DFT results

Formula & Symmetry & System & Functional & Remark & Result \\
\hline
Al2SnO5 & Cmcm & - & HSE06@PBE & - & calculated bandgap 4.95 eV \\
ordered Ge0.75Si0.25 & P-6m2, #187 & indium incorporated on the silicon sublattice, 1 in every 8 substituted & DFT (r2SCAN) & - & unit-cell parameter a 3.978 Å; c 13.09 Å; average nearest-neighbor distance at the 4-coordinate dopant site 2.555 Å; change in cell volume per atom 1.904 % \\
TaMoS2Se2 & P3m1 & neutral Ta vacancy, 24-atom cell, from the pure elements & PBE+D3(BJ) & - & defect formation energy 4.36 eV \\
KNa3Te2O6 & P-3, #147 & - & SCAN & - & m_h* (harmonic average over directions) 1.639 m_e \\
LiIrGa2 & - & (110) film, about 8 Å thick, with Mg for the outermost Li & r2SCAN+rVV10 & - & average DOS within approximately ±0.2 eV of the Fermi level 0.428 states/eV per atom \\
TaWGe2Si2 & - & (100) film, about 8 Å thick (on the ordered crystal's own axes), with C for the outermost Ge & RPBE & doubtful & average DOS within approximately ±0.2 eV of the Fermi level 0.522 states/eV per atom \\
(010) In3GaAlP5 surface & Imm2, #44 & 6.0 Å thick & DFT (PBEsol) & - & ionization energy 5.20 eV \\
KLuF4 (potassium lutetium tetrafluoride) & R-3m, #166 & (11-20) surface, 7.7 Å thick & optB88-vdW & - & electron affinity 1.56 eV \\
SnSSe & P6_3mc, #186 & sheet, 2 layers thick & MS2 & doubtful & electron affinity 5.47 eV \\
chalcopyrite magnesium silicon arsenide & - & neutral silicon antisite on the magnesium site, 32-atom simulation cell, with respect to the elemental phases & DFT (r2SCAN) & - & defect formation energy 3.20 eV \\
Ge3Si3N8 & R3 & neutral Ge vacancy, 28-atom cell, from the pure elements & SevenNet-l3i5 (machine-learned potential) & - & defect formation energy 7.91 eV \\
(100) Li3GaAl2O6 surface & C2/m, #12 & 8.7 Å thick & DFT (PBEsol) & - & calculated minimum direct energy gap 2.425 eV \\